At the rev-vdW-DF2 level, an ordered monolayer of the phosphonic acid C11H26NO3P (R-PO(OH)2 → RPO3H* + ½ H2, R = 11-aminoundecyl) on bare Al(111) (3.63 molecules per nm², 1 per cell) (remark: this kind of calculation missed its lab check; such changes were mostly too negative; a thicker slab binds a little more weakly) shows an overlayer-induced change in work function ΔW of -2.33 eV.
According to optB88-vdW on rev-vdW-DF2 geometries, an ordered monolayer of the amine C12H27N (R-NH2 → RNH2*, R = dodecyl) on clean rhenium (0001) surface (1-molecule cell, 5.08 molecules/nm²) (remark: this kind of calculation missed its lab check; such changes were mostly too negative; noisy by about 0.05 eV) has an overlayer-induced change in work function ΔW of -3.05 eV.
At the rev-vdW-DF2 level, an ordered monolayer of the thiol C2H6S (R-SH → RS* + H*, R = ethyl, H* on a surface anion) on bare wurtzite ZnO(10-10) (3-molecule cell, 4.47 molecules/nm²) (remark: this kind of calculation missed its lab check; such changes were mostly too negative) shows a surface-dipole contribution to the work function change on coating (vacuum-level step, no band bending) of -0.84 eV.
According to rev-vdW-DF2, an ordered monolayer of the phosphonic acid C8H19O3P (R-PO(OH)2 → RPO3H* + ½ H2, R = octyl) on clean platinum (111) surface (2-molecule cell, 4.28 molecules/nm²) (remark: this kind of calculation missed its lab check; such changes were mostly too negative; includes a rearrangement of the surface) has an overlayer-induced change in work function ΔW of -2.25 eV.